According to HSE06 ΔSCF on r2SCAN+rVV10 geometries, a C atom (in C3H9Si; bonded to 3 H and Si; one of 3 alike) of reacted SiMe3Cl (split into C3H9Si (on O) and Cl (on Zr)) on (001)-oriented monoclinic ZrO2 after surface hydroxylation (7.5 × 10¹⁴ OH/cm² in bridging sites) (adsorbate coverage of 0.93 per nm²) (remark: its lab check passed, but had no case like this; other products may be lower) has a C 1s binding energy (referenced to the vacuum level of the adsorbate-free surface, calibrated to one measured line) of 288.82 eV.